First-principles data

| Compound | Symmetry | System | Method | Remark | Calculated E_g [eV] | measured |
|---|---|---|---|---|---|---|
| CaReF6 | R-3 | - | B1WC | - | 3.54 | - |
| CdZnSeTe | Cc | - | HSE06 | - | 1.81 | - |
| V7Li | I4/mmm | - | PBEsol | - | 0.00 | - |
| ScGa3C3 | P63/mmc | - | GW (G₀W₀@HSE06) | - | 1.16 | - |
| ZrTiPt2Si2 | R3m | - | LDA (VWN) | - | 1.10 | - |
| AgAl3As2Se2 | P-4m2 | - | r2SCAN | - | 1.65 | - |
| CH4N2O | Pnma | at 6 GPa | rVV10 | - | 4.62 | - |
| C2Cl4N3P | Cmcm | at 6 GPa | GW (G₀W₀@HSE06) | - | 5.75 | - |
| MnAg7 | I4/mmm | - | PBEsol+DMFT | - | 0.00 | - |
| HfV2C2 | Immm | on the lattice of TiV2C2 | PBEsol+DMFT | - | 0.00 | - |
| gahnite (zinc aluminate) | - | -1% uniaxial strain along [110] | vdW-DF2 | - | 4.40 | - |
| Sr2LuInTe4 | P2/m | - | r2SCAN | doubtful: the gap is so narrow that the bands may be crossed or inverted | 0.09 | - |
| Mg4Pd3Cu | Cmcm | - | HSE12s | - | 0.00 | - |
| YAuOSe | Cmme | - | LDA | - | 0.53 | - |
| TaMoN2 | Pmma | - | PBEsol | - | 0.00 | - |
| NbCo2 | P63/mmc | -1.5% uniaxial strain along [0001], other dimensions held | AM05 | - | 0.00 | unstrained NbCo2 (MgCu2 type, Fd-3m): band gap 0 eV (a metal, no gap) |